First-principles data

Compound; System; Method; Remark; Result
AlH3(N(CH3)3) adsorbed on Al-terminated RuAl(100) precovered with 2.5 acac per nm²; 1.61 nm² cell, acac: acetylacetonate; r2SCAN+rVV10//rev-vdW-DF2; the same calculation in rev-vdW-DF2 missed its lab check on clean surfaces; chemisorption or physisorption energy (negative if bound) -2.15 eV
non-crystalline Si3N4 with 4.3 surface NH2 and 4.3 surface NH per square nanometer; reaction NH2* + PhSH → SPh* + NH3 (PhSH = benzenethiol), surface cell area 1.16 nm²; rev-vdW-DF2//r2SCAN+rVV10; "not checked against measurements; its edge-sharing tetrahedra may be unusually reactive; one patch of a glass that a learned potential made; the slab has a lower form"; "ΔE_r for forming the adsorbed products from the non-interacting reactants -0.33 eV; reaction energy from the separated reactants to the separated products -0.18 eV; energy required to desorb the gaseous product 0.14 eV"